First-principles data

At the optB88-vdW level, the Ba-La-Pt compound BaLa₂Pt [R3̄m] shows a calculated bandgap of 0.00 eV.
According to DFT-PBEsol, lithium thallium iodide (Li₂TlI₃) [P4̄m2] has a V/N of 32.9 Å3/atom.
According to DFT-HSE06, Cs2GeCl5Br [I4mm] has a V/N of 33.1 Å3/atom.
At the r2SCAN+rVV10 level, a Te dopant on a S site (site 2 of 2) in Al₂S₂ClBr [Cm] (substituted fraction x = 1/12) shows a calculated widest DOS gap near the Fermi level EF of 3.729 eV and a calculated occupied-unoccupied gap of 3.729 eV.
According to DFT-PBEsol, the (100) surface of BaAg₂BSe₄ [I4̄2m] (17.0 Å slab) has an electronic DOS in a window of about ±0.2 eV centered on the Fermi energy of 0.374 states/eV per atom.
According to r2SCAN+D3(BJ), the (100) surface of Cu₂Ge₃O₈ [C2/m] (14.4 Å slab) (remark: not the ground state) has an electron affinity (EA) of 5.89 eV.
According to DFT-r2SCAN, the (100) surface of Ir-Pt-Pd compound IrPt₄Pd₃ [I4/mmm] (9.7 Å slab) has a work function φ of 5.41 eV.
At the SG4 level, an Al dopant on a Ga site (16-fold site) in yttrium gallium nitride (Y₇Ga₃N₂) [P2/m] (substituted fraction x = 1/6) (remark: doubtful: it includes the strain energy of another functional's geometry) shows a substitutional energy of 0.36 eV.
At the PET-OMat-S (machine-learned potential) level, scandium selenide (Sc₂Se) [P6₃/mmc] shows a formation energy of -1.00 eV/atom.
At the RPA@r2SCAN level, Ta2NiRh3 [C2] (remark: doubtful: it includes the strain energy of another functional's geometry) shows a formation energy referenced to the Immm phases of TaRh₂ and TaNi₂ of -18.54 meV atom⁻¹.
At the DFT-r2SCAN level, a Ti dopant on a Ru site (site 2 of 2) in 6H-barium ruthenate (substituted fraction x = 1/6) (remark: doubtful) shows a net μ_spin per cell of 4 μ_B.
According to r2SCAN+D3(BJ), neutral As on the Pd site (11-fold site) in zirconium palladium arsenide (ZrPd₅As) [P4/mmm] (relative to the pure elements, supercell of 28 atoms) has an energy of formation of 1.84 eV.
According to r2SCAN+D3(BJ), a neutral Sn vacancy (site 2 of 2) in zinc aluminum tin nitride (Zn₃Al₂Sn₃N₈) [P4̄] (calculated in a cell of 32 atoms) has a net μ_spin per cell of 4 μ_B and a maximum spin magnetic moment on a single atom of 0.594 μ_B.
According to DFT-HSE06, the Ti-Rh-Pt-Zn compound TiRhPtZn [I4̄m2] has a calculated bandgap of 0.00 eV.
At the DFT-HSE06 level, a neutral O vacancy (site 3 of 5) in yttrium silver tungsten oxide (YAgW₂O₈) [C2/m] (relative to the pure elements, supercell of 24 atoms) (remark: doubtful: it includes the strain energy of another functional's geometry) shows an energy of formation of 4.99 eV.
At the HISS level, a neutral Ga-on-Zn antisite (site 3 of 3) in Sr2Zn4Ga3Ge [C222] (30-atom cell) shows an electronic DOS in a window of about ±0.4 eV centered on the Fermi energy of 0.279 states/eV per atom.